{"compound": "HfMn6Ge6", "space_group": "P6/mmm", "system": "(20-21) surface", "method": "RPBE", "surface energy per unit area [J/m²]": 1.4}
{"compound": "dicobalt germanide(013) slab", "space_group": "Pnma, #62", "method": "RPBE", "surface energy per unit area [J/m²]": 1.4}
{"compound": "AgPdMg2(102) slab", "space_group": "P4/mmm, #123", "method": "r2SCAN", "surface energy per unit area [J/m²]": 1.1}
{"compound": "La2CuO4", "space_group": "Cmce", "system": "(131) surface", "method": "r2SCAN", "surface energy per unit area [J/m²]": 1.1}
{"compound": "In2HgO4(311) slab", "space_group": "Fd-3m, #227", "method": "r2SCAN", "remark": "may be polar", "surface energy per unit area [J/m²]": 1.2}
{"compound": "B2 GaRh(110) slab", "method": "r2SCAN", "surface energy per unit area [J/m²]": 1.3}
{"compound": "ordered Sr4In0.5Al5.5O12Se(100) slab", "space_group": "P-4, #81", "method": "r2SCAN", "surface energy per unit area [J/m²]": 1.3}
{"compound": "BiAsTe3(20-1) slab", "space_group": "P21/m, #11", "method": "r²SCAN+rVV10", "remark": "may be polar", "surface energy per unit area [J/m²]": 0.3}
{"compound": "InBi7Ag8K8Cl40(101) slab", "space_group": "P-1, #2", "method": "r2SCAN", "surface energy per unit area [J/m²]": 0.2}
{"compound": "InSnTe2", "space_group": "R-3m", "system": "(10-14) surface", "method": "r²SCAN+rVV10", "surface energy per unit area [J/m²]": 0.4}
{"compound": "RuCaO4(001) slab", "space_group": "P-1, #2", "method": "r2SCAN", "surface energy per unit area [J/m²]": 0.5}
{"compound": "NpPd8", "space_group": "I4/mmm", "system": "(301) surface", "method": "r2SCAN", "surface energy per unit area [J/m²]": 1.4}